{"formula": "LuIr4Au", "sg": "F-43m", "case": "on the lattice of LuNi4Au", "xc": "r2SCAN+rVV10", "density of states within about 0.2 eV of the Fermi level [states/eV per atom]": 0.796}
{"formula": "LaScPd2", "sg": "P4/mmm", "xc": "r2SCAN", "density of states within about 0.2 eV of the Fermi level [states/eV per atom]": 0.890, "mean Fermi velocity [10⁵ m/s]": 4.369, "Drude plasma energy (mean over directions) [eV]": 5.302, "Drude plasma energy (in the basal plane) [eV]": 5.589, "Drude plasma energy (along c) [eV]": 4.676, "resistivity times mean free path, ρλ (mean over directions) [10⁻¹⁶ Ω m²]": 8.858}
{"formula": "HfNbGe2", "sg": "Imm2", "xc": "WC", "density of states within about 0.2 eV of the Fermi level [states/eV per atom]": 0.889, "mean Fermi velocity [10⁵ m/s]": 2.408}
{"formula": "FeB-type TiSi", "sg": "Pnma", "case": "ε_biax = +0.5% in the (001) plane", "xc": "WC", "density of states within about 0.2 eV of the Fermi level [states/eV per atom]": 0.311}
{"formula": "Sn2Cd2STe2Se", "sg": "Pm", "xc": "HSE06", "density of states within about 0.2 eV of the Fermi level [states/eV per atom]": 0.109}
{"formula": "Mo2Si", "sg": "I4/mcm", "case": "strained +3.6% in shear between [100] and [001]", "xc": "LDA", "density of states within about 0.2 eV of the Fermi level [states/eV per atom]": 0.801}
{"formula": "YPd2Ga", "sg": "Fm-3m", "xc": "r2SCAN-L", "density of states within about 0.2 eV of the Fermi level [states/eV per atom]": 0.513, "mean Fermi velocity [10⁵ m/s]": 6.545}
{"formula": "ZrTiSi", "sg": "P-62m", "xc": "PBEsol", "density of states within about 0.2 eV of the Fermi level [states/eV per atom]": 0.665, "shear modulus (Hill average) [GPa]": 88.11, "Young's modulus (Hill average) [GPa]": 220.2, "elastic constant C11 [GPa]": 266.0, "elastic constant C12 [GPa]": 76.87, "elastic constant C13 [GPa]": 108.9}
{"formula": "YNi2GeAs", "sg": "I4mm", "xc": "vdW-DF3-opt1", "density of states within about 0.2 eV of the Fermi level [states/eV per atom]": 0.454}
{"formula": "Sn6SiC", "sg": "P3m1", "case": "+1.5% equibiaxial strain in (0001), other strain components zero", "xc": "HSE06", "density of states within about 0.2 eV of the Fermi level [states/eV per atom]": 0.183, "energy relative to the unstrained cell [meV/atom]": 4.658, "mean in-plane stress, positive in tension [GPa]": 1.720}
{"formula": "Ba2AuSb", "sg": "P4/mmm", "xc": "r2SCAN", "density of states within about 0.2 eV of the Fermi level [states/eV per atom]": 0.304, "mean Fermi velocity [10⁵ m/s]": 5.214, "Drude plasma energy (mean over directions) [eV]": 2.647, "Drude plasma energy (in the basal plane) [eV]": 1.629, "Drude plasma energy (along c) [eV]": 3.964, "resistivity times mean free path, ρλ (mean over directions) [10⁻¹⁶ Ω m²]": 41.94}
{"formula": "Hf4RhCd", "sg": "P4/mmm", "xc": "r2SCAN", "density of states within about 0.2 eV of the Fermi level [states/eV per atom]": 0.615, "Drude plasma energy (mean over directions) [eV]": 3.796, "Drude plasma energy (in the basal plane) [eV]": 4.321, "Drude plasma energy (along c) [eV]": 2.427, "resistivity times mean free path, ρλ (mean over directions) [10⁻¹⁶ Ω m²]": 15.25, "resistivity times mean free path, ρλ (in the basal plane) [10⁻¹⁶ Ω m²]": 12.05}
{"formula": "CoMo3", "sg": "Immm", "case": "-0.5% uniaxial strain along [001]", "xc": "LDA", "density of states within about 0.2 eV of the Fermi level [states/eV per atom]": 1.241, "mean Fermi velocity [10⁵ m/s]": 2.977, "spin polarisation near the Fermi level [%]": -21.38, "largest spin moment on one atom [μB]": 0.853}
{"formula": "Mo2VC", "sg": "P6_3/mmc", "case": "keeping the Ti2VC lattice", "xc": "r2SCAN", "density of states within about 0.2 eV of the Fermi level [states/eV per atom]": 0.578, "spin polarisation near the Fermi level [%]": 22.06, "largest spin moment on one atom [μB]": 1.322}
{"formula": "HfV2O", "sg": "Cmmm", "xc": "AM05", "density of states within about 0.2 eV of the Fermi level [states/eV per atom]": 1.095, "mean Fermi velocity [10⁵ m/s]": 2.058, "largest spin moment on one atom [μB]": 0.000}
{"formula": "Lu6AlGaN2", "sg": "Fm-3m", "xc": "optB88-vdW", "density of states within about 0.2 eV of the Fermi level [states/eV per atom]": 0.377}
{"formula": "ZnP2", "sg": "P6_3/mmc", "xc": "HISS+SOC", "remark": "doubtful", "density of states within about 0.2 eV of the Fermi level [states/eV per atom]": 0.293}
{"formula": "Mo5Pt", "sg": "Cmmm", "xc": "r2SCAN", "density of states within about 0.2 eV of the Fermi level [states/eV per atom]": 0.968, "shear modulus (Hill average) [GPa]": 79.40, "Young's modulus (Hill average) [GPa]": 217.1, "Poisson's ratio (Hill average)": 0.367, "longitudinal speed of sound in a polycrystal [km/s]": 5.620, "transverse speed of sound in a polycrystal [km/s]": 2.574}
{"formula": "YNiSi", "sg": "P-6m2", "xc": "OFR2", "density of states within about 0.2 eV of the Fermi level [states/eV per atom]": 0.874, "mean Fermi velocity [10⁵ m/s]": 3.946}
{"formula": "La2Ag2Al", "sg": "Immm", "xc": "LDA", "density of states within about 0.2 eV of the Fermi level [states/eV per atom]": 1.020}
{"formula": "Ta2AgCu5", "sg": "P4/mmm", "xc": "PBEsol", "density of states within about 0.2 eV of the Fermi level [states/eV per atom]": 0.361, "shear modulus (Hill average) [GPa]": 60.16, "Young's modulus (Hill average) [GPa]": 163.3, "elastic constant C11 [GPa]": 317.4, "elastic constant C12 [GPa]": 76.67, "elastic constant C13 [GPa]": 175.9}
{"formula": "WGe2", "sg": "I4/mmm", "case": "+2% equibiaxial strain in (001), other strain components zero", "xc": "r2SCAN", "density of states within about 0.2 eV of the Fermi level [states/eV per atom]": 0.203, "mean Fermi velocity [10⁵ m/s]": 4.356, "energy relative to the unstrained cell [meV/atom]": 16.61, "mean in-plane stress, positive in tension [GPa]": 8.443}
{"formula": "Y4In2O", "sg": "I4/mmm", "xc": "WC", "remark": "doubtful: the average over energy may be far from the value at the Fermi level itself, and can even change the other way", "density of states within about 0.2 eV of the Fermi level [states/eV per atom]": 0.503}
{"formula": "Ba2SrCa", "sg": "P4mm", "xc": "AM05", "density of states within about 0.2 eV of the Fermi level [states/eV per atom]": 1.093, "mean Fermi velocity [10⁵ m/s]": 2.561, "Drude plasma energy (mean over directions) [eV]": 2.065, "Drude plasma energy (in the basal plane) [eV]": 2.036, "resistivity times mean free path, ρλ (mean over directions) [10⁻¹⁶ Ω m²]": 35.38, "resistivity times mean free path, ρλ (in the basal plane) [10⁻¹⁶ Ω m²]": 35.53}
{"formula": "ordered Zr2Ge0.5Si0.5", "sg": "I422", "case": "ε_biax = -4.5% in the (100) plane", "xc": "AM05", "density of states within about 0.2 eV of the Fermi level [states/eV per atom]": 0.468, "energy relative to the unstrained cell [meV/atom]": 72.02, "mean in-plane stress, positive in tension [GPa]": -14.07}
{"formula": "Mg3ZrIr4", "sg": "P4/mmm", "case": "keeping the Mg3TaIr4 lattice", "xc": "LAK", "density of states within about 0.2 eV of the Fermi level [states/eV per atom]": 0.327}
{"formula": "Ti2AlSi", "sg": "P4/mmm", "xc": "PBEsol", "density of states within about 0.2 eV of the Fermi level [states/eV per atom]": 0.630, "mean Fermi velocity [10⁵ m/s]": 4.914, "shear modulus (Hill average) [GPa]": 83.41, "Young's modulus (Hill average) [GPa]": 208.3, "elastic constant C11 [GPa]": 199.1, "elastic constant C12 [GPa]": 115.3}
{"formula": "CaZn2Al", "sg": "R-3m", "case": "keeping the CaCu2Al lattice", "xc": "HSE12", "density of states within about 0.2 eV of the Fermi level [states/eV per atom]": 0.320, "mean Fermi velocity [10⁵ m/s]": 8.798}
{"formula": "MoPt2Ni", "sg": "P4/mmm", "xc": "HSE06", "density of states within about 0.2 eV of the Fermi level [states/eV per atom]": 0.467, "spin polarisation near the Fermi level [%]": 81.59, "shear modulus (Hill average) [GPa]": 106.0, "Young's modulus (Hill average) [GPa]": 268.0, "elastic constant C11 [GPa]": 364.6, "elastic constant C12 [GPa]": 156.1}
{"formula": "Au2Ge2BiSb", "sg": "Pm", "case": "-1% uniaxial strain along [001]", "xc": "HSE06", "remark": "doubtful: it relaxed to a cell whose proportions differ from the given one's by over 8%", "density of states within about 0.2 eV of the Fermi level [states/eV per atom]": 0.398, "energy relative to the unstrained cell [meV/atom]": 0.487, "uniaxial stress, positive in tension [GPa]": -0.508}
{"formula": "Pb3HgSe4", "sg": "P4/mmm", "xc": "LDA", "density of states within about 0.2 eV of the Fermi level [states/eV per atom]": 0.166}
{"formula": "Zr2VC2N", "sg": "I4/mmm", "xc": "HSE06", "density of states within about 0.2 eV of the Fermi level [states/eV per atom]": 0.227, "spin polarisation near the Fermi level [%]": 24.86, "largest spin moment on one atom [μB]": 1.117}